DFT results

Within GFN1-xTB (tight binding), 4H-silicon carbide (relaxed from P63mc) is found to have a total-energy difference E − E_P3m1 of 3.27 meV per atom.